DFT results

1. Ca3Au8Sn (R3m): r2SCAN resistivity times mean free path along worst axis 32.0 ×10⁻¹⁶ Ω m²
2. hexagonal Sc₂Mg₆Zr (#191): r2SCAN nearest neighbours (Mg–Mg) 2.90 Å, nearest neighbours (Sc–Sc) 3.14 Å, nearest neighbours (Zr–Zr) 3.14 Å
3. tetragonal Ni₅S₄ (#121): r2SCAN plasma frequency 3.24 eV, rms Fermi velocity 2.63 ×10⁵ m/s, resistivity times mean free path 13.1 ×10⁻¹⁶ Ω m², lowest plasma frequency 2.96 eV, highest plasma frequency 3.37 eV, resistivity times mean free path along best axis 12.2 ×10⁻¹⁶ Ω m²
4. Sc3Zr3FeTe2 (P-62m): r2SCAN volume 21.3 Å³ per atom